First-principles data

Within r2SCAN+rVV10 on rev-vdW-DF2 geometries, an ordered monolayer of the carboxylic acid C12H24O2 (R-COOH → RCOO* + H*, R = undecyl, H* on a surface anion) on clean rutile TiO2(110) slab (remark: not checked against measurements; sensitive to the slab's thickness; a small difference, which magnifies errors; at one density or more, not every molecule is bonded to the surface; at one density or more, protons moved, so the layer isn't quite the equation's product) is found to have a ΔE_rxn per additional molecule for a coverage change from 3.49 to 5.23 nm⁻² (exothermic if negative) of -1.7 eV.

Within r2SCAN on r2SCAN+rVV10 geometries, a C atom (in C8H20N2Si; bonded to 3 H and C; one of 6 alike) of reacted SiH2(NHtBu)2 (split into C8H20N2Si (on Ir) and 2 × H (on Ir)) on bare Ir(111) slab (at a coverage of 0.63/nm²) (remark: other products may be lower) is found to have a Bader charge on C in the ground state of -0.03 e and a CLS_max − CLS_min for C 1s over like atoms (initial state) of 0.48 eV.

Within RPBE on r2SCAN+rVV10 geometries, a shorted FeCAP made of (001)-oriented Pca21 Hf0.5Zr0.5O2 and Mo(110) electrodes (8 cation planes thick, ordered alloy, bcc Mo strained to fit the film, abrupt single-domain model, polarization counted from cubic fluorite, with 1/6 O added for each outermost cation at its top interface, at the bottom electrode) (remark: the same calculation in r2SCAN+rVV10 missed its lab check; includes any change in the interface's bonding) is found to have an electron barrier change ΔΦn upon polarization switching (away from the electrode minus toward it) of -0.03 eV.

A Ti atom (in C6H18N3Ti; bonded to 3 N, and to Si of the surface) of the adsorbed product of the step Si-H* + Ti(NMe2)4 → Si-Ti(NMe2)3* + HNMe2 on Si0.5Ge0.5(100)-(2×1) slab whose dimer atoms each carry one H (at a coverage of 0.82/nm²) was studied in PBEsol ΔSCF on r2SCAN+rVV10 geometries (remark: its lab check passed, but had no case like this; one random arrangement of the alloy; its calibration, in a metal, may not carry over; the product may have lower forms; less sure for a transition metal in a compound), where its EB(Ti 2p3/2) (adsorbate-free surface E_vac = 0, calibrated to one experimental line) equals 459.96 eV.

Within PBEsol ΔSCF on r2SCAN+rVV10 geometries, a C atom (in C12H33HfN4; bonded to 3 H and N; one of 4 alike) of reacted Hf(NEtMe)4 (turned into C12H33HfN4 (with H from the slab, on Ga and O)) on OH-terminated amorphous InGaZnO4 (6.9 OH nm⁻²) (at a coverage of 0.43/nm²) (remark: not checked against measurements; one small patch, and a learned potential made the glass; the surface is metastable, as it has a lower form; other products may be lower) is found to have a C 1s binding-energy shift relative to gas-phase Hf(NEtMe)4 (C bonded to 3 H and N), averaged over 4 atoms of this kind of -0.75 eV.

An O atom (bonded to 1 In and 3 Zn; 3.04 Å from the defect) at interstitial H (charge -1; as H on metal; nearest metals Zn at 1.5 Å, Zn at 1.8 Å, Zn at 2.1 Å, Zn at 2.7 Å and Zn at 3.1 Å) in amorphous In-Zn mixed oxide with a molar In-to-Zn ratio of 1:3 was studied in DFT (r2SCAN) (remark: not checked against measurements; a learned potential made the glass; usually not the lowest form at this charge; without the cell's charged background, about 0.2 eV higher per unit of positive charge; with the core hole its sign may differ), where its O 1s XPS binding energy shift (initial-state approximation) referenced to the mean of all O sites in the defect-free film equals 0.09 eV and its O 1s binding energy shift in the initial-state approximation, relative to the same atom without the defect equals 0.22 eV.

Within one-shot HSE06 on r2SCAN+rVV10 orbitals and geometries, a free-standing (100) film of 7 cation layers cut from rock salt (Fm-3m) MgO (3×3 cell, bare, doped with 1 Ba for Mg per 79 Å² cell, dopants in the middle layers) (remark: not checked against measurements) is found to have a solution energy (taking up rock-salt BaO and giving off rock-salt MgO) of 5.483 eV per Ba.

Within r2SCAN+rVV10, the reaction Si-Si + CH3OH → Si-OCH3 + H-Si of one molecule with one Si-Si bond in hydrogenated amorphous silicon carbide (SiC:H) with 42% H (modelled as Si40C44H60) (at one 2.38 Å bond picked as typical, with the attacked Si bonded to 3 C and 1 Si, and the leaving Si to 3 C and 1 Si at angles of 97°, 109° and 115° to the bond) (remark: the glass is a bond-switching model; other bonds change too) is found to have a ZPE(TS) − ZPE(free gas) − ZPE(empty glass) of -0.07 eV and a change in zero-point energy on reaction (from the free molecule and the empty glass) of 0.01 eV.

One Ne atom in Ta2O5 in the amorphous state (at one cell's bottleneck, in a ring of 5 Ta and 5 O atoms, centred 1.79 Å from the nearest atom of the undisturbed glass, closest contact Ne to O 2.19 Å, at the transition state) was studied in r2SCAN+rVV10 (remark: a learned potential made the glass), where its highest harmonic vibrational wavenumber of the guest in the rigid glass equals 400 1/cm and its 2nd highest guest harmonic frequency in the frozen-host approximation equals 300 1/cm.

Within HISS, Mn substituting for Si (MnSi) in β-silicon carbide (net magnetization 4 μB (q = -1), 5 μB (q = -2)) (remark: this method missed its lab check) is found to have an E(1-/2-) - E_VBM of 2.27 eV and an E_CBM - E(1-/2-) of 0.48 eV.

The Au interstitial (Au_{i}) in alpha-tellurium dioxide (P41212) was studied in r2SCAN with HSE06 band edges (remark: a lower state may be missing; the carriers may be the host's own; such peaks were too low in GaN), where its Eem (radiative e⁻ capture, initial charge 0) equals 1.31 eV.

Within DFT (LDA), substitutional Ni on Al sites at the Σ3 (111)[1-10] STGB in CsCl-structured RuAl (6.49 at/nm² of solute) (remark: the functionals differ on the solute's moment) is found to have a local magnetic moment on the Ni solute of 0.00 μB.

ring cleavage of surface-bound cyclo[CCCHCHCH] to give the open-chain species CCHCHCHC* on Rh(100) was studied in rev-vdW-DF2 (remark: this method missed its lab check), where its forward activation barrier from the adsorbed reactant equals 0.91 eV.

An ordered monolayer of the alcohol C10H5F17O (R-OH → RO* + ½ H2, R = 1H,1H,2H,2H-perfluorodecyl) on adsorbate-free Ni(111) surface (grafting density 3.21 molecules/nm², 1 per simulation cell) was studied in rev-vdW-DF2 (remark: not checked against measurements), where its grafting energy per molecule from the vapour onto the ungrafted surface (favourable when negative) equals -1.21 eV, its area-normalized reaction energy with respect to the uncoated substrate and the vapor (negative values favorable) equals -3.9 eV/nm² and its bare-substrate work function equals 5.38 eV.

Within hybrid DFT (HSE06), Sr substituting for Zr (SrZr) in monoclinic zirconia (charge -1, spin 1/2, about C1 symmetry, nucleus: Sr with 7 O at 2.29 to 2.49 Å, part of the defect, 2.38 Å from the atom with the most spin) (remark: this charge is never the stable one; the sign means little, as η is near 1) is found to have a ⁸⁷Sr quadrupole coupling e²Qq/h of 71.5 MHz and a η_EFG of 0.90.

Diffusion of interstitial B in hexagonal hafnium (P63/mmc) (highest TS for 2D diffusion in the (001) plane, B coordination: 6 Hf) was studied in DFT (r2SCAN), where its minimum B-Hf distance equals 2.21 angstrom, its B offset from the nearest ideal Hf position equals 1.56 angstrom and its B hop length equals 3.19 angstrom.

Within LAK on r2SCAN geometries, an O atom (bonded to 2 In and 1 Ga; to 2 In and 2 Ga without the defect; 3.37 Å from the defect) at interstitial H (charge -1; as a hydroxyl; nearest metals Ga at 2.4 Å, In at 2.8 Å, In at 3.0 Å, In at 3.2 Å and Ga at 3.2 Å) in amorphous In-Ga-Zn oxide (In:Ga:Zn = 3:2:1) (remark: such values missed their lab check; a learned potential made the glass; it may ionize in a larger cell; metals trap two of the electrons, and in HSE06 such forms are almost never as stable as charge +1; includes a lasting rearrangement of the glass) is found to have a ¹⁷O quadrupolar coupling constant C_Q of -4.67 MHz.

H2O(a) + Br(a) → HBr(a) + OH(a) on Mo5Si3(110) (Si-terminated) was studied in r2SCAN+rVV10//rev-vdW-DF2 (remark: not checked against measurements), where its ΔE of reaction with adsorbates at infinite separation equals 1.03 eV.

The 12 O atoms (those within 4 Å of the defect) at an O vacancy (charge +2; the missing O was bonded to 2 In and 2 Zn; nearest metals Zn at 2.4 Å, In at 2.6 Å, Zn at 2.6 Å, In at 2.7 Å and In at 3.3 Å) in amorphous In-Ga-Zn oxide (In:Ga:Zn = 5:1:3) was studied in DFT (r2SCAN) (remark: not checked against measurements; a learned potential made the glass; includes a lasting rearrangement of the glass; without the cell's charged background, about 0.2 eV higher per unit of positive charge), where its mean initial-state chemical shift in O 1s binding energy with respect to the same sites in the defect-free host equals 0.02 eV.

An O atom (bonded to 3 Ga; 2.50 Å from the defect) at an O vacancy holding one H (charge +1; as H on metal; the missing O was bonded to 3 Ga; nearest metals Ga at 1.7 Å, Ga at 1.9 Å, Ga at 2.8 Å, Ga at 2.9 Å and Ga at 3.2 Å) in amorphous Ga2O3 was studied in DFT (r2SCAN) (remark: not checked against measurements; a learned potential made the glass; without the cell's charged background, about 0.2 eV higher per unit of positive charge; with the core hole its sign may differ), where its O 1s XPS binding energy shift (initial-state approximation) referenced to the mean of all O sites in the defect-free film equals -0.19 eV and its O 1s binding energy shift in the initial-state approximation, relative to the same atom without the defect equals 0.33 eV.

perovskite SrTiO3 with 2 Na for Sr and 2 Ta for Ti in 8 formula units (one quasi-random cell, stress-free, space group Cm) was studied in r2SCAN+rVV10 (remark: not checked against measurements), where its Sr effective coordination number equals 10.7, its maximum displacement of strontium atoms from their ideal sites equals 0.19 angstrom, its average Ti–ligand bond length equals 1.945 angstrom, its shortest Ti bond length equals 1.845 angstrom, its Ti effective coordination number equals 5.7 and its maximum displacement of titanium atoms from their ideal sites equals 0.16 angstrom.

Within DFT (PBEsol), the band of the O-H stretch of weakly hydrogen-bonded OH bonded to Mg and Si (one mode per cell) at the reacting site after the step Mg-O-H* + Hf(NMe2)4 → Mg-O-Hf(NMe2)3* + HNMe2 (earlier: MgCp2 binds at O-H and loses Cp as CpH, then H2O replaces the grafted group's Cp with OH, releasing CpH) on Q³ α-cristobalite SiO2(101) surface (4.9 SiOH nm⁻²) (computational cell 1.6 nm² in area) (remark: not checked against measurements; the product may have lower forms) is found to have an integrated IR absorption intensity per cell, polarised along the surface normal of 2.5 km/mol.

An O atom (bonded to 3 Ga; 3.32 Å from the defect) at an O vacancy (charge 0; the missing O was bonded to 3 Ga; nearest metals Ga at 1.5 Å, Ga at 1.5 Å, Ga at 2.0 Å, Ga at 3.2 Å and Zn at 3.3 Å) in amorphous Ga-Zn mixed oxide with a molar Ga-to-Zn ratio of 5:1 was studied in HSE06 on r2SCAN geometries (remark: such values missed their lab check; a learned potential made the glass), where its ¹⁷O quadrupolar coupling constant C_Q equals 6.45 MHz.

the gas-phase protolysis Al(CH3CH(CH3)O)(CH3)2 + CH3CH2OH → Al(CH3CH2O)(CH3)2 + CH3CH(CH3)OH was studied in ωB97X-D3(BJ), where its activation entropy ΔS‡ at 298 K and 1 bar for the singlet pathway from isolated reactants equals -196.4 J/(mol K) and its ΔZPE‡ (singlet, relative to separated reactants) equals -2.8 kJ/mol.